DFT results

r2SCAN predicts that Cs2UTe3O12 in R-3m has a volume of 16.5 A^3/atom.
r2SCAN gives YHfRu2 in P4/mmm a volume of 18.1 A^3/atom.
r2SCAN predicts that Mg8In3Ga2 in Cmmm has a volume of 23.3 A^3/atom.
r2SCAN gives K2SrP2O6 in C2/m a volume of 15.9 A^3/atom.
r2SCAN predicts that Ag7Au2 in P-31m has a volume of 17.3 A^3/atom.
r²SCAN+rVV10 predicts that Ba2InBi2 in Cmc2_1 has a volume of 41.6 A^3/atom.
r2SCAN predicts that Y6CoRh5 in Cmmm has a volume of 19.9 A^3/atom.
r2SCAN gives TaNb4Rh5 in P4/mmm a volume of 15.6 A^3/atom.